First-principles data

At the DFT-r2SCAN level, the (211) surface of FeH (Fm-3m) shows a surface energy of 1.55 J/m².
In the lab, B2O3 (hexagonal, P3121) shows a formation enthalpy of -1273.5 kJ/mol (298 K). According to DFT-r2SCAN, B2O3 (Cc) has a formation energy of -2.49 eV per atom.